DFT results

At the optB88-vdW level, Si (Pm-3m) (+2.25% biaxial strain in the (001) plane, other dimensions held) (remark: doubtful: the k-mesh, or the interpolation on it, may be too coarse) shows a strain energy of 11.63 meV atom⁻¹ and a half-trace of the in-plane stress tensor (compression negative) of 4.383 GPa.
According to r2SCAN, ordered Cd0.5Hg0.5S (R3m) ((10-10)-plane biaxial strain: -0.75%) has a strain energy of 0.669 meV atom⁻¹ and a half-trace of the in-plane stress tensor (compression negative) of -0.554 GPa.